We ran DFT-r2SCAN on Pt2Mo-type Ni₂V (+1.6% biaxial strain in the (010) plane) and found that its density of electronic states g(E) within roughly 0.2 eV on either side of the Fermi level is 0.838 states/eV per atom, its avg. Fermi velocity vF is 3.418 10⁵ m/s, its strain-induced change in total energy is 3.233 meV per atom and its direction-averaged in-plane stress σip (positive for tension) is 2.798 GPa.

We ran WC on NaS2F2 [C2/m] and found that its density of electronic states g(E) within roughly 0.2 eV on either side of the Fermi level is 0.080 states/eV per atom.

When Ga₂Ti₂La [I4/mmm] is calculated with PBEsol+SOC, the density of electronic states g(E) within roughly 0.2 eV on either side of the Fermi level is 1.085 states/eV per atom, the largest on-site spin moment is 0.633 μB and the largest single-atom μ_orb (magnitude) is 0.015 μB.

We ran r2SCAN+rVV10 on Ga₃Al₂P₄Bi [R3m] and found that its density of electronic states g(E) within roughly 0.2 eV on either side of the Fermi level is 0.090 states/eV per atom.